First-principles data

compound & system & method & remark & initial-state chemical shift of the O 1s binding energy from its mean in the defect-free film [eV] & O 1s binding energy shift without final-state effects, relative to the same atom in the absence of the defect [eV] \\
\hline
amorphous gallium-zinc oxide (2:1 Ga:Zn) & O atom (bonded to 3 Ga; 1.55 Å from the defect) at an O vacancy with two H 3.4 and 5.8 Å away (charge +2; as one H on metal and a hydroxyl; the missing O was bonded to 2 Ga and 1 Zn; the metals nearest to the vacant site are Ga at 1.7 Å, Ga at 2.0 Å, Zn at 2.2 Å, Ga at 3.3 Å and Zn at 3.4 Å) & r2SCAN & not checked against measurements; a learned potential made the glass; includes a lasting rearrangement of the glass; without the cell's charged background, about 0.2 eV higher per unit of positive charge; with the core hole its sign may differ & 0.82 & 0.01 \\
a-InGaZnO$_4$ model prepared by cooling at 3 K/ps & O atom (bonded to 2 In, 1 Ga and 1 Zn; 2.74 Å from the defect) at an O vacancy holding one H (charge -1; as H on metal; the missing O was bonded to 1 In, 1 Ga and 1 Zn; nearest metals Ga at 1.6 Å, In at 1.9 Å, Zn at 1.9 Å, Ga at 3.2 Å and In at 3.5 Å) & r2SCAN & not checked against measurements; a learned potential made the glass; metals trap two of the electrons, and in HSE06 such forms are almost never as stable as charge +1; includes a lasting rearrangement of the glass; without the cell's charged background, about 0.2 eV higher per unit of positive charge; with the core hole its sign may differ & -0.16 & -0.31 \\
amorphous indium-gallium oxide (2:1 In:Ga) & O atom (neighbours Ga at 1.92 Å (which has 6 O), Ga at 1.97 Å (5 O), In at 2.06 Å (5 O); 2.52 Å from the defect) at an O vacancy (charge 0; the missing O was bonded to 2 In and 1 Ga; nearest metals Ga at 1.5 Å, In at 1.9 Å, In at 2.4 Å, In at 3.2 Å and Ga at 3.3 Å) & r2SCAN & not checked against measurements; a learned potential made the glass; with the core hole its sign may differ & -0.31 & 0.44 \\
amorphous indium-gallium oxide (1:5 In:Ga) & O atom (bonded to 3 Ga; 2.74 Å from the defect) at an O vacancy holding one H (charge -1; as H on metal; the missing O was bonded to 1 In and 2 Ga; nearest metals Ga at 1.6 Å, Ga at 2.0 Å, In at 2.2 Å, Ga at 3.3 Å and Ga at 3.3 Å) & r2SCAN & not checked against measurements; a learned potential made the glass; metals trap two of the electrons, and in HSE06 such forms are almost never as stable as charge +1; without the cell's charged background, about 0.2 eV higher per unit of positive charge; with the core hole its sign may differ & -0.17 & 0.00 \\